First-principles data

| Formula | Symmetry | System | Method | Remark | Result | experiment |
|---|---|---|---|---|---|---|
| TaVCN | R3m | - | PBEsol | - | E_form -0.89 eV atom⁻¹ | - |
| Hg4SiS6 | Cc | - | HSE06@PBE | - | computed lowest direct bandgap 1.282 eV | - |
| iron niobium sulfide (FeNbS4) | P-6m2, No. 187 | - | LDA | - | density of states N(E) averaged over approximately E_F ± 0.2 eV 0.716 states/eV per atom; spin polarisation near the Fermi level -12.39 %; largest on-site spin moment 1.239 Bohr magnetons | - |
| lithium magnesium chromium fluoride (Li2MgCrF7) | Ima2, No. 46 | - | PBE+U | - | cell length a 10.55 Å; unit cell dimension b 6.785 Å; lattice parameter c 7.486 Å | - |
| ordered LaW0.5Mo0.5N3 | Pmm2, No. 25 | under uniaxial strain of -2.4% in the [010] direction | PBE | - | maximum first-shell N–neighbour separation r_max 2.018 Å; mean transverse strain ε_trans 1.422 % | - |
| indium manganese oxide (InMnO3) | P6_3/mmc, No. 194 | spin-restricted | PBE | - | density of states N(E) averaged over approximately E_F ± 0.2 eV 0.898 states/eV per atom | - |
| Zr2SnSiO8 | Pmmm | on the lattice of Ge2SnSiO8 | r2SCAN+rVV10 | - | computed lowest direct bandgap 2.498 eV | - |
| BeCd2S2Se | P3m1 | - | RPBE | - | V/N 23.9 Å³ per atom | - |
| potassium gold arsenide (K2AuAs) | Cmcm, No. 63 | (001) plane strained biaxially by +2%, remaining dimensions unchanged | PBEsol | - | average electron effective mass 0.28 m₀ | - |
| tungsten iridium oxide (WIrO6) | P4/mmm, No. 123 | - | r2SCAN | - | cell length a 5.353 Å; lattice parameter c 3.776 Å; density ρ 7.244 g/cm3; average distance from each atom to its closest neighbor 1.888 Å; d_min(W–first shell) 1.888 Å; maximum first-shell W–neighbour separation r_max 1.888 Å | - |
| strontium titanium oxide (SrTiO3) | Amm2, No. 38 | under 3 GPa pressure | GW (G0W0@PBE) | - | computed lowest direct bandgap 3.714 eV | SrTiO3 (cubic perovskite) at ambient pressure: smallest direct gap 3.75 eV (Γ-Γ) |
| α-SiZr | Pnma, No. 62 | biaxially strained by -3% in the (001) plane | r2SCAN | - | density of states N(E) averaged over approximately E_F ± 0.2 eV 0.273 states/eV per atom; strain energy E_s 34.46 meV/atom; mean in-plane stress (negative in compression) -11.02 GPa | - |
| ordered InP0.5As0.5 | I-42d, No. 122 | under uniaxial strain of +1% in the [001] direction | r2SCAN+D4 | - | strain energy E_s 0.468 meV/atom; uniaxial stress (tension positive) 0.566 GPa | - |
| ordered Mg0.5Cd0.5S0.5Se0.5 | Pmm2, No. 25 | under uniaxial strain of -1% in the [010] direction | PBEsol | - | strain energy E_s 0.415 meV/atom; uniaxial stress (tension positive) -0.476 GPa | - |
| AlB5P6 | Amm2, No. 38 | - | PET-MAD-S 1.6 (machine-learned potential) | doubtful: it includes the strain energy of another functional's geometry | E_form 0.06 eV atom⁻¹ | - |
| L12 Pt3Zn | Pm-3m, No. 221 | - | PET-OMAD-S (machine-learned potential) | - | Hill shear modulus 69.88 GPa; Young's modulus E in the Hill approximation 189.0 GPa; single-crystal elastic constant C11 275.9 GPa; single-crystal elastic constant C12 182.7 GPa; single-crystal elastic constant C44 91.71 GPa; ν_H 0.353 | - |